Simulation summary

[hybrid DFT (HSE06)] BaOsCoO6 [P312], neutral Co interstitial, 27-atom cell: calculated widest band gap in the vicinity of the Fermi level = 1.749 eV, calculated energy of the lowest unoccupied state relative to the highest occupied state = 1.749 eV, net spin magnetisation per cell = 0.000 Bohr magnetons, largest atomic spin magnetic moment = 0.027 Bohr magnetons
[DFT (PBEsol)] TaCo2NiSi5, (11-20) film, about 8 Å thick (on the ordered crystal's own axes), with Ru for the outermost Co: workfunction = 4.83 eV
[hybrid DFT (HSE06)] Sc₆AlSn [P4/mmm], neutral aluminum-on-scandium antisite defect (next to 8 Sc and 4 Sn), 32-atom supercell, referenced to the pure elements (remark: doubtful: it includes the strain energy of another functional's geometry): energy of formation = -0.54 eV
[DFT (PBEsol)] Ni₃Cu [I4/mmm], neutral boron interstitial, 32 atoms/cell: DOS within ~0.4 eV of E_F = 1.324 states/eV per atom, degree of spin polarisation around E_F = -43.41 %, net spin magnetisation per cell = 9.863 Bohr magnetons, largest atomic spin magnetic moment = 0.515 Bohr magnetons